Computed values

## rhombohedral GeTe (11-20)/monoclinic BaBiO$_3$ (111) junction
r²SCAN+rVV10 results
work per unit area to separate the interface into two free surfaces: 1.34 J/m^2
shortest interatomic distance across the interface: 1.74 angstrom
interface dipole barrier: 0.181 eV

## cubic ZrCoBi (110)/cubic AlSb (110) junction
r²SCAN+rVV10 results
work per unit area to separate the interface into two free surfaces: 2.10 J/m^2
shortest interatomic distance across the interface: 2.55 angstrom
interface dipole barrier: -0.195 eV

## orthorhombic BeAl$_2$O$_4$ (010)/cubic GaN (110) junction
r²SCAN+rVV10 results
work per unit area to separate the interface into two free surfaces: 1.87 J/m^2
shortest interatomic distance across the interface: 1.81 angstrom
interface dipole barrier: -0.628 eV

## Ti (0001)–anti-rutile-structured Ti$_2$N (111) interface
r²SCAN+rVV10 results
reversible work per unit area to separate the interface into two free surfaces: 3.91 J/m^2
adhesion work (no more than twice the surface energy of the metal): 3.91 J/m^2
contact angle θ: 51.3 deg
interface spacing: 1.24 angstrom

## cubic KCl (100)/tetragonal ZnSnSb$_2$ (100) junction
r²SCAN+rVV10 results
work per unit area to separate the interface into two free surfaces: 0.115 J/m^2
shortest interatomic distance across the interface: 3.56 angstrom
interface dipole barrier: -0.152 eV

## cubic ScS (100)/tetragonal CuAl$_2$ (101) junction, coincidence cell 2
r²SCAN+rVV10 results
work per unit area to separate the interface into two free surfaces: 1.19 J/m^2
shortest interatomic distance across the interface: 2.52 angstrom
contact potential difference Φ(ScS) − Φ(CuAl$_2$): -1.99 eV

## cubic Pt (111)/cubic Nb$_3$Au (111) junction
r²SCAN+rVV10 results
work per unit area to separate the interface into two free surfaces: 5.26 J/m^2
shortest interatomic distance across the interface: 2.54 angstrom
contact potential difference Φ(Pt) − Φ(Nb$_3$Au): 1.87 eV

## R-3c TeO3(0001) on P63/mmc WSe2(0001)
r²SCAN+rVV10 results
work per unit area to separate the interface into two free surfaces: 0.638 J/m^2
shortest interatomic distance across the interface: 1.68 angstrom
interface dipole barrier: 3.05 eV

## cubic KMgF$_3$ (100)/cubic BaS (100) junction
r²SCAN+rVV10 results
work per unit area to separate the interface into two free surfaces: 0.478 J/m^2
shortest interatomic distance across the interface: 2.57 angstrom
interface dipole barrier: 0.0290 eV

## P63mc ZnO(11-20) on Cmce Bi2TeO6(010)
r²SCAN+rVV10 results
work per unit area to separate the interface into two free surfaces: 2.22 J/m^2
shortest interatomic distance across the interface: 1.96 angstrom
interface dipole barrier: -0.860 eV

## cubic MgAl$_2$O$_4$ (110)/cubic GaP (110) junction
r²SCAN+rVV10 results
work per unit area to separate the interface into two free surfaces: 1.14 J/m^2
shortest interatomic distance across the interface: 1.94 angstrom
interface dipole barrier: -1.00 eV

## orthorhombic ZnCl$_2$ (100)/orthorhombic CsS (011) junction
r²SCAN+rVV10 results
work per unit area to separate the interface into two free surfaces: 0.637 J/m^2
shortest interatomic distance across the interface: 2.32 angstrom
interface dipole barrier: 3.39 eV

## F-43m GaP(110) on C2/m AlNbO4(20-1), fit 2
r²SCAN+rVV10 results
work per unit area to separate the interface into two free surfaces: 0.329 J/m^2
shortest interatomic distance across the interface: 1.95 angstrom
interface dipole barrier: 0.219 eV

## Fm-3m Rb2O(111) on R-3m RbHoO2(10-11), fit 2
r²SCAN+rVV10 results
work per unit area to separate the interface into two free surfaces: 0.447 J/m^2
shortest interatomic distance across the interface: 2.58 angstrom
interface dipole barrier: 0.780 eV

## tetragonal CrO$_2$ (110)/cubic CdSe (110) junction
r²SCAN+rVV10 results
remark: this method failed a lab check: work of separation
work per unit area to separate the interface into two free surfaces: 0.882 J/m^2

## tetragonal CdSnP$_2$ (110)/tetragonal CdGeAs$_2$ (110) junction
r²SCAN+rVV10 results
work per unit area to separate the interface into two free surfaces: 1.55 J/m^2
shortest interatomic distance across the interface: 2.33 angstrom
interface dipole barrier: 0.0768 eV